In₄Al₂P₃As₃ (space group #146), neutral As vacancy (site 1 of 3), 24-atom host supercell, chemical potentials taken from the elemental phases; r2SCAN (remark: doubtful); formation energy 2.30 eV
double perovskite cesium sodium bismuth chloride, neutral Bi self-interstitial, 30-atom host supercell, chemical potentials taken from the elemental phases; r2SCAN; formation energy 3.97 eV